Within MACE-MPA-0 (machine-learned potential), a neutral magnesium antisite on the gold site (Mg<sub>Au</sub>) (site 3 of 3) in Au<sub>4</sub>MgSr<sub>2</sub>Ge<sub>3</sub> (space group No. 115) (30-atom supercell, elemental reference states) is found to have a formation energy of 1.21 eV.
Within SevenNet-l3i5 (machine-learned potential), a neutral aluminum vacancy defect (v<sub>Al</sub>) (site 1 of 2) in Al<sub>2</sub>PtBa (space group No. 160) (32-atom supercell, elemental reference states) is found to have a formation energy of 1.18 eV.
Within DFT (PBEsol), a (10-11)-oriented Sc<sub>4</sub>S surface (space group No. 166) (t<sub>film</sub> = 11.7 Å) is found to have a surface energy of 1.19 J/m².
Zn<sub>2</sub>PtTa (space group No. 99) was studied in PET-OMat-S (machine-learned potential), where its formation energy equals -0.32 eV per atom.
Within HSEsol, La3Pt4Zn4 (space group C2/m) is found to have a density of states within about 0.4 eV of the Fermi level of 0.425 states/eV per atom.
A neutral In interstitial in In2AlAsSb2 (space group I-4m2) (30-atom cell, from the pure elements) was studied in PET-MAD-S 1.6 (machine-learned potential), where its formation energy equals 1.57 eV.
Within GFN1-xTB (tight binding), W<sub>2</sub>NbSe<sub>6</sub> (space group No. 8) is found to have a density of states within about 0.4 eV of the Fermi level of 0.497 states/eV per atom.
Within r2SCAN meta-GGA, a (10-11)-oriented Ni<sub>3</sub>Ge<sub>2</sub> surface (space group No. 166) (t<sub>film</sub> = 8.3 Å) is found to have a density of states within about 0.2 eV of the Fermi level of 0.618 states/eV per atom.
A neutral selenium antisite on the platinum site (Se<sub>Pt</sub>) (site 1 of 5) in Pt<sub>5</sub>S<sub>4</sub>Se<sub>3</sub>Te<sub>3</sub> (space group No. 156) (simulation box of 45 atoms) was studied in HSE06+D3(BJ) (remark: doubtful: the average over energy may be far from the value at the Fermi level itself, and can even change the other way), where its density of states within about 0.4 eV of the Fermi level equals 0.153 states/eV per atom.
Within vdW-DF-cx, a (100)-oriented In<sub>3</sub>Ni surface (space group No. 136) (t<sub>film</sub> = 10.1 Å) is found to have a work function of 3.98 eV.
PdHf<sub>2</sub>Si<sub>2</sub> (space group No. 71) was studied in r2SCAN+SOC (remark: doubtful: it includes the strain energy of another functional's geometry), where its formation energy equals -0.88 eV per atom.
Indium at the palladium position (In<sub>Pd</sub>) in SnPdF<sub>6</sub> (space group No. 163) (substituted fraction x = 1/6) was studied in r2SCAN meta-GGA, where its density of states within about 0.4 eV of the Fermi level equals 0.498 states/eV per atom.